First-principles data

Crystal; Symmetry; Functional; E_form [eV per atom]
Mg₃₂Rh₃₁PbSi₃₂; Cm; r2SCAN; -0.71